Simulation summary

gas-phase abstraction Cu(dmap)_2 + OH → Cu(CH3N(CH3)CH2C(CH3)O)(dmap) + H2O, dmap = 1-dimethylamino-2-propoxide, dmap: 1-dimethylamino-2-propoxide / ωB97X-D3(BJ) / Hirshfeld atomic charge of copper in product 1: 0.27 e / O-H bond length in the second product (bond formed by the reaction): 0.96 Å / Mayer bond order of the second product's new oxygen–hydrogen bond: 1.00 / Hirshfeld charge on O in the second product: -0.33 e